Simulation summary

Within ωB97M-V without VV10//ωB97X-D3(BJ), gaseous PMe2(NiPr2) (name: (diisopropylamino)dimethylphosphine) (remark: not checked against measurements) is found to have an isotropic static electronic polarizability of 20.0 Å3.
Within r²SCAN+rVV10, a Pca2_1 ZrO2 (001) slab in vacuum (6 cation layers) (polar axis c, 1×2 cell, with 2 × (OH⁻ added on the positive face and H⁺ added on the negative face), doped with 2 Dy for Zr and 1 O vacancy per 53 Å² cell, dopants in the middle layers) (remark: not checked against measurements; the doped film is only metastable) is found to have a mean Dy ECoN of 5.8, an average nearest-neighbor bond length of Dy of 2.246 Å, an average atoms-in-molecules (AIM) charge on dysprosium of 2.09 e, a Dy–Dy nearest-neighbour separation of 3.43 Å, a smallest separation between dysprosium and a vacant oxygen site of 1.97 Å and an avg. bond-vector change (far from dopants) of 0.15 Å.
Within ωB97M-V/SMD//B3LYP-D4, the aqueous oxidation of the Si-Ge bond of SiH2-Ge on an edge of a ten-atom cage cut from silicon and capped with H, as on a (100) face, with Si elsewhere (a cluster model of SiGe) by HO2⁻ (3 further explicit waters, etchant at 1 mol/L, multistep oxidation) (remark: this method missed its lab check; ωB97M-V's barriers for Ge and SiGe are far above those from measured etch rates) is found to have a gas-phase electronic energy component of the Gibbs free energy of activation at 25 °C of -122.9 kJ mol⁻¹, a continuum solvation correction ΔΔG_solv to the free-energy barrier at 25 °C of 111.2 kJ mol⁻¹, a ZPE correction to the activation free energy at 25 °C of 4.2 kJ mol⁻¹, a thermal correction to ΔH‡ at 25 °C (ZPE not included) of 2.0 kJ mol⁻¹ and an entropy correction (-TΔS) to the Gibbs activation energy at 25 °C of 51.3 kJ mol⁻¹.
Within r2SCAN, an O atom (bonded to 1 Ga and 3 Zn at 1.90 to 2.19 Å) in amorphous oxide of Ga and Zn in the atomic ratio 1:2 (defect-free, quenched sample 3) (remark: such values missed their lab check; a learned potential made the glass) is found to have a ¹⁷O quadrupolar coupling constant C_Q of 3.03 MHz and a η (EFG) of 0.39.
P63mc 4H-SiC with 6.25% Cd occupancy of the Si sublattice (3.0×10²¹ cm⁻³) (periodic array of neutral dopants, site beside 4 C (hexagonal), at the undoped r2SCAN lattice, site symmetry 3m, no spin-orbit coupling) was studied in HSE06 on r²SCAN geometries (remark: not checked against measurements), where its calculated E_C − E_V of the undoped host equals 3.137 eV.
Within HSE06, Cu on B's site in BN (space group F-43m) (charge +1, spin 3/2, about Td symmetry, nucleus: N with 3 B at 1.54 Å and 1 Cu at 1.80 Å, 1.8 Å from the atom with the most spin, mean of 4 alike) is found to have an integrated p spin density inside the atomic PAW sphere of 0.295 electrons.
gaseous Zr(OMe)4(SMe2)⁺ (doublet, cation of: (dimethyl sulfide)tetramethoxozirconium) was studied in ωB97X-D3(BJ), where its widest O–Zr–S angle equals 137 °.
An In atom (bonded to 5 O; to 6 O without the defect; 2.55 Å from the defect) at an O vacancy holding one H (charge +1; as H on metal; the missing O was bonded to 3 In and 1 Zn; nearest metals In at 2.0 Å, Zn at 2.3 Å, In at 2.4 Å, In at 2.5 Å and Zn at 2.8 Å) in amorphous phase of In-Ga-Zn-O with 2:1:3 cation stoichiometry was studied in LAK on r²SCAN geometries (remark: such values missed their lab check, which had only other elements; a learned potential made the glass), where its quadrupole coupling constant C_Q of ¹¹⁵In equals 247 MHz.
m-phase ZrO2 (P21/c), uncompensated V_O site fraction 3.12% (clamped to the polar phase's (111) plane at +2% biaxial strain, in its own lowest orientation, Zr32O62 cell) was studied in r²SCAN+rVV10 (remark: not checked against measurements), where its energy above the polar Pca2_1 film equals -7.5 meV per formula unit.
Within r2SCAN, Y-substituted InP (F-43m, 3.12% Y occupancy on the In site, 6.1×10²⁰ cm⁻³) (periodic array of neutral dopants, at the undoped r2SCAN+rVV10 lattice, no spin-orbit coupling) (remark: not checked against measurements) is found to have a calculated E_C − E_V of the undoped host of 1.076 eV and a calculated gap between occupied and unoccupied bands of the doped supercell at the sampled k-points of 1.190 eV.
Bismuth substituting for aluminum in alpha-aluminium oxide (charge +1, spin 1/2, about C3 symmetry, nucleus: Al with 6 O at 1.84 to 2.01 Å, 2.93 Å from the atom with the most spin) was studied in DD-PBE0 on HSE06 geometries (remark: the isotropic part lacks core polarization), where its ²⁷Al isotropic hyperfine coupling constant equals -3.27 MHz and its b(²⁷Al) = (A_∥ − A_iso)/2 equals 0.32 MHz.
The reaction H2 → H* + H* (dissociative adsorption) on rutile TiO2(110), clean surface (1.15 nm² cell) was studied in HSE06-D3(BJ)//r²SCAN+rVV10 (remark: r2SCAN+rVV10 missed its lab check on barriers; a product with both H on O may be much lower; sensitive to the slab's thickness), where its reverse barrier equals 0.48 eV.
Within harmonic transition-state theory on r²SCAN+rVV10//rev-vdW-DF2, the reaction Ru(Me-amd)2(CO)2* → Ru(Me-amd)(CO)2* + Me-amd* on Al-terminated RuAl(100) precovered with 14.9 Al per nm² (1.61 nm² cell, Me-amd: N,N'-dimethylacetamidinate) (remark: the same calculation in rev-vdW-DF2 missed its lab check on clean surfaces' barriers; the surface itself rearranges; the layer is metastable; DFT didn't follow the whole path; may be too fast, as any rise to the separated fragments isn't counted) is found to have a log10 of the forward rate coefficient in s⁻¹ at 200 °C of 6.6, a log10 of the forward rate coefficient in s⁻¹ at 300 °C of 7.5, a log10 of the forward rate coefficient in s⁻¹ at 400 °C of 8.1 and a log10 of the probability of reaction per surface impingement from the gas at 300 °C of 0.0.
the reaction Ta(CH3)3Cl2* + H* → Ta(CH3)3Cl* + HCl* on Si-terminated TaSi2(10-12) precovered with 13.8 H per nm² (1.53 nm² cell) was studied in r²SCAN+rVV10//rev-vdW-DF2 (remark: the same calculation in rev-vdW-DF2 missed its lab check on clean surfaces' barriers; the layer rearranges into a higher form than its reference, and a lower one may exist; it binds differently on the clean surface), where its ΔΔE_TS (covered − clean, each vs. gas phase) equals 1.69 eV.
Within r²SCAN ΔSCF, an In–Li defect pair (In_{Ga}–Li_{i}) in monoclinic Ga2O3 (charge +1, on the Ga site with 6 O at 1.94 to 2.07 Å, atom: In with 6 O at 2.07 to 2.21 Å, part of the defect) (remark: such values missed their lab check, which had only other elements) is found to have an In 3d BE shift referenced to the indium-on-gallium defect with charge 0 of 0.43 eV, an In 3d initial-state CLS vs. In_Ga (q = 0) of 0.42 eV and a final-state relaxation contribution to the In 3d BE shift (reference: In on the Ga sublattice at charge 0) of 0.01 eV.
V_Si near the Si2N2O/Si(001) interface (0.9 Å into the Si from interface 2, at a site bonded to 1 N + 1 O + 2 Si, Fermi level at the VBM of Si, against Si) was studied in HISS (remark: one site in one model; not checked against measurements), where its formation energy of the +1 charge state equals 2.65 eV.
the reaction Ir(hfac)* → Ir* + hfac* on Ir(100) (hfac: hexafluoroacetylacetonate) was studied in rev-vdW-DF2 (remark: this method puts whole depositions too far uphill), where its surface reaction energy ΔE, each adsorbate in its own cell equals -0.15 eV.
Within r²SCAN on r²SCAN+rVV10 geometries, an N atom (bonded to 2 C and Si, and to Ta of the surface; one of 2 alike) of intact adsorbed SiH(NMe2)3 on structurally distorted (100)-oriented cubic TaN with a bare surface (coverage 0.65 per nm²) (remark: the thin slab distorts; the surface is metastable, as it has a lower form; the hole is probably overscreened in this small cell) is found to have a Bader charge of N with the core hole (hole charge included) of -1.27 e and a Bader electrons gained by the adsorbate upon core-hole creation (overestimates the charge transfer) of 0.49.
Au on Si's site next to interstitial Cr in diamond cubic Si (space group Fd-3m) (net spin 2 μB at charge +1 and 3 μB at charge 0) was studied in r2SCAN (remark: may be a broken-symmetry spin state; from an extrapolated curve; such barriers missed their lab check, and real ones can be far lower), where its classical electron capture barrier at charge +1 from the configuration coordinate diagram equals 1.28 eV and its classical hole-capture energy barrier from the crossing of the configuration-coordinate curves, initial charge 0 equals 0.02 eV.
gaseous HfO(OH)2 (name: dihydroxooxohafnium) was studied in G0W0@ωB97X-D3(BJ)//ωB97X-D3(BJ) (remark: not checked against measurements), where its IE of occupied level 1, numbered from the top with degenerate levels merged equals 10.4 eV, its IE of occupied level 2, numbered from the top with degenerate levels merged equals 10.5 eV, its IE of occupied level 3, numbered from the top with degenerate levels merged equals 10.6 eV, its IE of occupied level 4, numbered from the top with degenerate levels merged equals 11.7 eV, its IE of occupied level 5, numbered from the top with degenerate levels merged equals 12.2 eV and its IE of occupied level 6, numbered from the top with degenerate levels merged equals 12.7 eV.
Within LC-ωPBE-D3(BJ)/SMD//B3LYP-D4, the aqueous hydrolysis of the Si–N bond in the silicon nitride cluster model Si(NH2)3–N(SiH3)2, assisted by acetic acid (3 further explicit waters, etchant at 1 mol/L, associative path) (remark: this method missed its lab check; probably overstates the barrier, as another protonated group would leave first; ωB97M-V's Si-N barriers are far below those from measured etch rates) is found to have an effective activation Gibbs energy at 25 °C (maximum rise above the lowest preceding minimum, reactants and off-path minima included) of 61.5 kJ mol⁻¹ and a log10 of the reaction rate per bond in 1/s from the Eyring equation at 25 °C with 1 M etchant of 2.0.
Within r²SCAN+rVV10, Co_3 cluster on the bare TiSi2(001) surface of the C54 phase (lowest form found, including any reaction with the surface) (remark: this method missed its lab check; may include a change of the surface itself; it reacts with the surface, and a lower structure may well be missing; the thin slab distorts; the surface is metastable, as it has a lower form) is found to have an average adatom–adatom binding energy per atom of the cluster, isolated-adatom reference (positive = attractive) of 0.19 eV and a cluster binding energy per atom with respect to atoms in vacuum (> 0 if bound) of 5.50 eV.
A C atom (in a molecule with no bond to the surface; bonded to 3 H and C; one of 3 alike) of intact adsorbed PEt3 on (101)-oriented α-cristobalite SiO2 with a single-silanol surface concentration of 4.9 × 10¹⁴ cm⁻² (coverage 0.61 per nm²) was studied in PBEsol ΔSCF on r²SCAN+rVV10 geometries (remark: its lab check passed, but had no case like this), where its E_B(C 1s) (adsorbate-free surface E_vac = 0, calibrated to one experimental line) equals 290.31 eV.
Within r²SCAN with HSE06 band edges, a Co-on-Sn substitution (Co_{Sn}) in inverse spinel SnZn2O4 (space group P4122) (remark: less sure for a partly filled d or f shell; the host's gap may be too narrow; this method missed its lab check) is found to have a donor level (+/0) above E_v of 0.96 eV, a donor level (+/0) below E_c of 2.31 eV, an acceptor level (0/-) above E_v of 1.99 eV and an acceptor level (0/-) below E_c of 1.28 eV.